one adsorbed Ni atom on a (110)-oriented Cu substrate compressed by 3% along both in-plane directions was studied in DFT (PBEsol) (remark: not checked against measurements), where its adatom migration barrier for hopping in the second most favorable direction equals 1.776 eV and its activation barrier for atomic exchange between the adatom and the surface layer equals 0.217 eV.

Within DD-RSH-CAM, an I-on-S substitution (I_S) in orthorhombic antimony trisulfide (on the 4c site with 3 Sb neighbours at a mean 2.63 Å) is found to have a nearest-neighbour I–Sb distance, charge state +1 of 3.03 Å, an off-center displacement of I (charge state +1) of 0.37 Å, a nearest-neighbour I–Sb distance, charge state -1 of 3.08 Å and an off-center displacement of I (charge state -1) of 0.36 Å.

Within DFT (r2SCAN), an O atom (bonded to 3 Ga; 3.53 Å from the defect) (the lower in coupling of 2 such) at interstitial H (charge -1; as a hydroxyl; nearest metals Ga at 2.4 Å, Ga at 2.4 Å, Ga at 2.5 Å, Ga at 3.0 Å and Ga at 3.2 Å) in amorphous Ga2O3 (a-Ga2O3) (remark: such values missed their lab check; a learned potential made the glass; metals trap two of the electrons) is found to have a ¹⁷O quadrupolar coupling constant C_Q of 5.44 MHz and an asymmetry parameter of the nuclear quadrupole interaction of 0.67.

a free-standing (011)-oriented film of polar orthorhombic HfO2 (Pmn21, 5 cation layers thick) (indexed on a 3.4 × 5.1 × 3.8 Å cell, with 2 × (O replaced by 2 F) on each face per 43 Å² cell, faces named by its polarization as cut) was studied in one-shot HSE06 on r2SCAN+rVV10 orbitals and geometries (remark: not checked against measurements; the film left that phase as it relaxed, and what it became depends on the search; the k-mesh can miss a band edge), where its IE (positive polar face) equals 9.28 eV, its ionisation potential at the negatively polarised face equals 9.28 eV, its EA (positive polar face) equals 3.12 eV, its electron affinity of the negative polar surface equals 3.12 eV and its calculated E_g (counting any surface states) equals 6.2 eV.

Within r2SCAN+rVV10//rev-vdW-DF2, (CH3)2NNH2 adsorbed on Rh(111) precovered with 1.9 acac per nm² (1.57 nm² cell, acac: acetylacetonate) (remark: the same calculation in rev-vdW-DF2 missed its lab check on clean surfaces; the slab's lower magnetic state isn't used) is found to have an adsorbate binding energy (negative = attractive) of -2.03 eV.

Within rev-vdW-DF2, AlH(CH3)2Cl_ads → Al(CH3)2Cl_ads + H_ads on aluminum-terminated Ni2Al3(10-11) (remark: this method puts whole depositions too far uphill) is found to have a reaction energy E_rxn, non-interacting separate adsorbates of -0.05 eV.

the protonolysis reaction Sn(NH2)Cl3(g) + NH3(g) → Sn(NH2)2Cl2(g) + HCl(g) was studied in PW6B95-D3(BJ)//ωB97X-D3(BJ), where its H(products) − H(reactants) at 298 K equals 71.6 kJ mol⁻¹.

gaseous SnCl(OH)3 (name: chlorotrihydroxotin) was studied in binary-encounter-Bethe (BEB) theory on G0W0 levels//ωB97X-D3(BJ) (remark: this method missed its lab check), where its peak electron-impact TICS equals 12.3 Å².

Within LAK on r2SCAN geometries, an O atom (bonded to 2 Ga and 1 Zn; to 2 Ga and 2 Zn without the defect; 2.83 Å from the defect) at an O vacancy (charge 0; the missing O was bonded to 2 Ga and 2 Zn; nearest metals Zn at 2.1 Å, Ga at 2.2 Å, Ga at 2.2 Å, Zn at 2.3 Å and Ga at 3.5 Å) in a-Ga-Zn-O (cation ratio Ga:Zn = 2:1) (remark: such values missed their lab check; a learned potential made the glass) is found to have a ¹⁷O quadrupolar coupling constant C_Q of 4.25 MHz.

An In atom (bonded to 6 O at 2.09 to 2.40 Å) (the lower in coupling of 2 such) in non-crystalline In–Ga–Zn oxide with [In]:[Ga]:[Zn] = 10:1:1 (defect-free, quenched sample 6) was studied in HSE06 on r2SCAN geometries (remark: such values missed their lab check, which had only other elements; a learned potential made the glass), where its C_Q(¹¹⁵In) equals -151 MHz.

A Ru atom (in HO2Ru; bonded to H and 2 O, and to C of the surface) of reacted RuO4 (split into HORu (with H from the slab, on C) and 3 × O (on Si)) on Si(111)–CH3 (one Si–CH3 bond on each surface Si) (coverage 0.87 per nm²) was studied in r2SCAN ΔSCF on r2SCAN+rVV10 geometries (remark: its lab check passed, but had no case like this; its calibration, in a metal, may not carry over; other products may be lower; less sure, as electrons probably drifted into a level that the hole pulls down; less sure for a transition metal in a compound), where its Ru 3d5/2 BE (vs. E_vac of the adsorbate-free surface, one-point calibration to experiment) equals 285.30 eV.

Within DFT (r2SCAN), a Zn atom (bonded to 3 O; to 4 O without the defect; 2.55 Å from the defect) at an O vacancy holding one H (charge +1; as H on metal; the missing O was bonded to 1 In, 1 Ga and 2 Zn; nearest metals Ga at 1.9 Å, Zn at 2.3 Å, In at 2.5 Å, Zn at 2.6 Å and Ga at 3.2 Å) in non-crystalline In–Ga–Zn oxide with [In]:[Ga]:[Zn] = 3:2:1 (remark: not checked against measurements; a learned potential made the glass; includes a lasting rearrangement of the glass; without the cell's charged background, about 0.2 eV higher per unit of positive charge; with the core hole its sign may differ) is found to have an initial-state ΔBE(Zn 1s) vs. the Zn mean in the defect-free film of 0.33 eV and an initial-state Zn 1s core-level binding energy shift relative to the same atom in the defect-free structure of 0.42 eV.

C on Si's site next to C on Si's site in beta-Si3N4 (space group P63/m) (net spin 1 μB at charge +1 and 0 μB at charge 0, in a metastable form at charge +1) was studied in hybrid DFT (HSE06) (remark: the pair isn't bound at some charges; such values missed their lab check), where its emission FWHM at 0 K for electron capture in charge state +1 equals 0.64 eV.

Vacancy-assisted Cd migration in tungsten carbide (space group P-6m2) (on C's site, paired with a vacancy of C) was studied in PBEsol on r2SCAN geometries (remark: not checked against measurements; the host rearranges differently round the pair and the lone vacancy), where its impurity–vacancy binding energy (positive if attractive) equals 0.59 eV.

atomic H adsorbed on Si-terminated PtSi(011) (axes b < a < c) precovered with 12.7 Pt per nm² (1.58 nm² cell) was studied in rev-vdW-DF2 (remark: the surface itself rearranges; the layer rearranges into a lower form than its reference; the layer has a lower arrangement that the search missed; the layer is metastable), where its total net Bader charge summed over the adsorbate atoms equals -0.07 e and its maximum harmonic vibrational wavenumber of the adsorbate equals 1353 cm^-1.

An ordered monolayer of the carboxylic acid C9H18O2 (R-COOH → RCOO* + ½ H2, R = octyl) on adsorbate-free Ir(111) surface (4.49 molecules per nm², 2 per cell) was studied in rev-vdW-DF2 (remark: this kind of calculation missed its lab check), where its height of the monolayer's topmost atom above that of the uncoated surface, excluding hydrogen atoms equals 11.4 Å.

interstitial H in amorphous In-Sn oxide (In:Sn = 5:1) (mean over samples) was studied in HISS + transition-state theory with r2SCAN prefactors (remark: a learned potential made the glass; the activation energy is too high, to judge by measurements on In-Ga-Zn oxides), where its diffusion activation energy of the defect (charge state +1, 100–400 °C) equals 1.42 eV.

The reaction Si-H + CH3OH → Si-OCH3 + H2 of one molecule with one Si-H bond in a-Si:H with C_H = 10 at.% (simulation cell: H12Si108) (at one 1.49 Å bond picked for a low product, with the attacked Si bonded to 1 H and 3 Si, and the leaving H to 1 Si) was studied in rev-vdW-DF2 on r2SCAN+rVV10 geometries (remark: the same calculation in r2SCAN+rVV10 missed its lab check on reaction energies; a learned potential made the glass; some cells of the glass have a lower form), where its reaction energy ΔE (from the isolated molecule and bare glass, byproduct released as gas, negative if favorable) equals -0.79 eV.

Within r2SCAN+rVV10, a Cl atom (bonded to 2 In of the surface) of reacted SiMe3Cl (split into C3H9FSi (with F from the slab, with no bond to the surface) and Cl (on In)) on fluorinated bixbyite In2O3(111) surface (3.4 bridging F/nm²) (coverage 0.56 per nm²) (remark: other products may be lower) is found to have a minimum adsorbate–substrate bond length d(Cl–In) of 2.62 Å, a longest Cl–In bond length to the surface of 2.75 Å and a vertical position with respect to the top non-H surface atom prior to adsorption of 0.5 Å.

Within hybrid DFT (HSE06), a defect pair of a Ge-on-Al substitution and a Ca-on-Al substitution (Ge_Al–Ca_Al) in wurtzite aluminum nitride (space group P6_3mc) (charge +1, spin 1/2, about C1 symmetry, nucleus: Al with 4 N at 1.86 to 1.90 Å, 1.9 Å from the atom with the most spin, the higher in isotropic coupling's size of 2 such) (remark: the isotropic part lacks core polarization) is found to have a smallest-magnitude principal value of the ²⁷Al hyperfine tensor of -25.9 MHz, a ²⁷Al principal hyperfine constant A_ii (middle in magnitude) of -28.0 MHz and a largest-magnitude principal component of A(²⁷Al) of -28.9 MHz.

Within DLPNO-CCSD(T)/CBS//B3LYP-D4 plus ωB97M-V/SMD solvation, the aqueous cleavage of the Si-As bond of SiF3-AsH2 (a cluster model of arsenic-doped silicon) by HF (3 further explicit waters, etchant at 1 mol/L, associative path) (remark: this method missed its lab check) is found to have an effective activation Gibbs energy at 25 °C (maximum rise above the lowest preceding minimum, reactants included) of 59.1 kJ mol⁻¹ and a log10 k (Eyring, per bond, k in s⁻¹, 25 °C, 1 M etchant) of 2.4.

Within PBEsol on r2SCAN geometries, a Hf-on-Mo substitution (Hf_Mo) in molybdenum phosphide (space group P-6m2) (rich limits set by the pure elements or spontaneous vacancies, ignoring other compounds) (remark: not checked against measurements) is found to have a Hf impurity formation energy in the Mo-rich limit, referenced to bulk Hf of -0.54 eV and a Hf impurity formation energy in the P-rich limit, referenced to bulk Hf of -2.07 eV.

Within ωB97M-V/C-PCM//B3LYP-D4, splitting of Si(OH)3–CH3 (a cluster mimicking low-k organosilica) at the Si–C bond by HF under aqueous conditions (6 further explicit waters, etchant at 1 mol/L, associative path) (remark: this method missed its lab check) is found to have an effective activation Gibbs energy at 25 °C (maximum rise above the lowest preceding minimum, reactants included) of 174.3 kJ mol⁻¹ and a log10 k (Eyring, per bond, k in s⁻¹, 25 °C, 1 M etchant) of -17.7.

Within r2SCAN ΔSCF on HSE06 geometries, an O atom (bonded to 1 H at 0.97 Å, 1 Si at 1.67 Å and 1 Zn at 2.05 Å; bonded to the added H; at the interface) at interstitial H (charge +1; 0.6 Å into the amorphous SiO2 from the interface) in a stack of non-crystalline SiO2 layer over a non-crystalline InGaZnO4 underlayer (remark: atoms' shifts narrowly missed their lab check; one small model of the interface) is found to have a ΔE_B(O 1s) referenced to the average line position inside the a-InGaZnO4 layer without the defect of 3.64 eV.

Within RPBE + transition-state theory with r2SCAN vibrations, substitutional Al on the Ir sublattice paired with a single Ir vacancy in Al3Ir (space group P6_3/mmc) (remark: the same calculation in r2SCAN missed its lab check on diffusion in compounds; its lowest form is Al vacancy plus 2 × Al on Ir's site; a lower path may exist; may depend on the cell's size; may not be converged with the cell's size; the crystal distorts easily, so it may depend on the cell; an unusually large prefactor, for which the harmonic approximation is untested) is found to have a log10(D_defect,c / cm² s⁻¹) at 300 °C of -29.0.

Te-substituted InN (P63mc, N-site dopant fraction 1.39%, dopant density 4.5×10²⁰ cm⁻³) (periodic array of neutral dopants, at the undoped r2SCAN lattice, no spin-orbit coupling) was studied in DFT (r2SCAN) (remark: not checked against measurements), where its free electrons per dopant equals 1.

An O atom (in a molecule with no bond to the surface; bonded to H and C; accepting an H bond from O, donating an H bond to O; one of 2 alike) of intact adsorbed ethylene glycol on α-cristobalite SiO2(101) surface with 4.9 single silanol groups per nm² (coverage 0.61 per nm²) was studied in HSE06 ΔSCF on r2SCAN+rVV10 geometries (remark: not checked against measurements), where its core-level O 1s binding-energy shift (relative to O bonded to H and C in gaseous glycol, a mean over 2 such atoms) equals 0.13 eV.

the third transition state in the aqueous cleavage of the Ge-Ge bond of Ge(GeH3)(OH)2-GeH3 (a cluster model of germanium) by HF (4 further explicit waters, etchant at 1 mol/L, associative path; at this point: H transfer) was studied in B3LYP-D4/C-PCM, where its r(Ge–Ge_leaving) equals 4.528 Å and its imaginary frequency magnitude equals 845 cm^-1.

The O_i–S_Mo defect pair in molybdenum (space group Im-3m) (108-site supercell, 2.79 Å apart, sharing no host neighbours, O beside 5 Mo) was studied in PBEsol on rescaled r2SCAN geometries (remark: not checked against measurements; the interaction reaches far, so further shells and periodic images may matter), where its pair binding energy (positive when binding is favorable) equals 1.140 eV.

A Sb-on-N substitution (Sb_N) in hafnium nitride (space group Fm-3m) (rich limits set by the pure elements or spontaneous vacancies, ignoring other compounds) was studied in optB86b-vdW on r2SCAN geometries (remark: not checked against measurements), where its Sb impurity formation energy in the Hf-rich limit, referenced to bulk Sb equals 6.73 eV and its Sb impurity formation energy in the N-rich limit, referenced to bulk Sb equals 8.39 eV.

Within r2SCAN+rVV10, polar o-ZrO2 co-doped on the cation sublattice with La (3.12%) and V (3.12%) (stress-free, one quasi-random Zr30LaVO64 cell) is found to have an ECN of O of 3.2 and a mean O bond length of 2.128 Å.

An O atom (bonded to 1 In and 2 Zn; to 1 In and 3 Zn without the defect; 2.52 Å from the defect) at an O vacancy (charge +2; the missing O was bonded to 2 In and 1 Ga; nearest metals Ga at 1.8 Å, In at 2.4 Å, In at 2.6 Å, Zn at 3.2 Å and In at 3.5 Å) in non-crystalline In–Ga–Zn oxide with [In]:[Ga]:[Zn] = 5:1:6 was studied in DFT (r2SCAN) (remark: not checked against measurements; a learned potential made the glass; without the cell's charged background, about 0.2 eV higher per unit of positive charge; with the core hole its sign may differ), where its initial-state ΔBE(O 1s) vs. the O mean in the defect-free film equals 0.06 eV and its initial-state O 1s core-level binding energy shift relative to the same atom in the defect-free structure equals 0.18 eV.